Computed values

Sr₂Co₂O₅ (Pmmm) by r2SCAN+U → density 5.41 g/cc
Na₂CoTiO₄ (Pc) by DFT (r2SCAN) → density 3.28 g/cc, E_coh 5.12 eV per atom
Mg₂VO₃ (Imm2) by DFT (r2SCAN) → density 4.30 g/cc, decomposition energy (negative if stable) 18 meV atom⁻¹
Fe3BN3 (P4mm) by DFT (r2SCAN) → density 5.32 g/cc, decomposition energy (negative if stable) 426 meV atom⁻¹, E_coh 4.99 eV per atom, DOS at E_F 0.24 per eV per atom